Calculated properties

HSE06 run on Mg2Zn3Te5 (space group I-4m2), neutral Zn-on-Mg antisite, 30-atom cell, from the pure elements (remark: doubtful: it includes the strain energy of another functional's geometry) finished: defect formation energy = 0.81 eV
r2SCAN+rVV10 run on Sr2PtH4 (space group #139), Vac_H[0] center (12-fold site), 35-atom cell, from the pure elements finished: defect formation energy = 0.46 eV
r²SCAN run on BaLaTi2O5 (space group P4/mmm), neutral La interstitial, 36-atom cell, from the pure elements finished: defect formation energy = 8.10 eV
r²SCAN run on TiCoAgAl (space group #99), Vac_Co[0] center, 32-atom cell, from the pure elements (remark: doubtful: the cells may be in different spin or electronic states, so their differences needn't come from the stated change) finished: defect formation energy = 0.49 eV
PET-OMat-S (machine-learned potential) run on Ti3CuAl8 (space group #44), Vac_Ti[0] center (site 2 of 3), 24-atom cell, from the pure elements finished: defect formation energy = 1.75 eV
PET-OMat-S (machine-learned potential) run on Ti4TaNb3C8 (space group #12), Vac_Ti[0] center (site 2 of 2), 48-atom cell, from the pure elements finished: defect formation energy = 6.07 eV
rVV10 run on TiMo3Se8 (space group #187), H_i[0] center, 36-atom cell, from the pure elements finished: defect formation energy = -0.04 eV
r²SCAN run on Mg2La3In4 (space group C2/m), neutral Mg-on-In antisite (3-fold site), 36-atom cell, from the pure elements finished: defect formation energy = 1.14 eV